formula; space group; theory; remark; magnetization M [Bohr magnetons per atom]; experiment
TaMo3; Immm; DFT (r2SCAN); -; 0.00; -
trigonal As2 Mg1 Zn2; #164; optB86b-vdW; -; 0.00; -
monoclinic Ag1 Cu1 Ga2 Se2 Te2; #5; r²SCAN+rVV10; -; 0.00; -
orthorhombic Ag5 Al5 La2; #47; DFT (r2SCAN); -; 0.00; -
orthorhombic As2 Cu2 Th1; #62; DFT (r2SCAN); -; 0.00; -
trigonal Cl6 V1 Zr1; #163; r²SCAN+D3; -; 0.00; -
orthorhombic Ba2 Co1 Cu2 O7 Y1; #47; DFT (r2SCAN); -; 0.00; -
orthorhombic As1 N3 Zn2; #36; DFT (r2SCAN); -; 0.00; -
orthorhombic Ag2 Cl1 N1 O3; #62; r²SCAN+rVV10; -; 0.00; -
orthorhombic Al1 Fe1 Tb1; #38; DFT (r2SCAN); 4f moments left out; 0.25; Al1 Fe1 Tb1 (MgZn2 type, P63/mmc): saturation moment per atom = 2.15 μB
rhombohedral Sc3 Si1 Te2; #166; DFT (r2SCAN); -; 0.00; -
tetragonal Cd5 O1 S4; #82; DFT (r2SCAN); -; 0.00; -
PbCuAsO4; P-1; HSEsol; -; 0.00; -
cubic Ge1 Th1; #225; DFT (r2SCAN); -; 0.00; -
cubic Ac1 Mg1; #221; DFT (r2SCAN); -; 0.00; -
Heusler ScPd2In; Fm-3m; DFT (r2SCAN); -; 0.00; -
orthorhombic ordered Mg0.6Hg0.4Se; #44; DFT (r2SCAN); -; 0.00; -
monoclinic Al3 Fe7; #12; DFT (r2SCAN); -; 1.72; -
cubic ordered In0.875Ga0.125P; #216; r²SCAN+rVV10; -; 0.00; -
Y2CuGaGe2; Pmm2; DFT (r2SCAN); -; 0.00; -
rhombohedral Br3 La4 Rh2; #166; r²SCAN+D4; -; 0.00; -
orthorhombic As3 Ga5 Te3; #25; rev-vdW-DF2; -; 0.00; -
tetragonal Cd3 Zr2; #139; DFT (r2SCAN); -; 0.00; -
monoclinic B2 Ba2 Ca1 O6; #12; DFT (r2SCAN); -; 0.00; -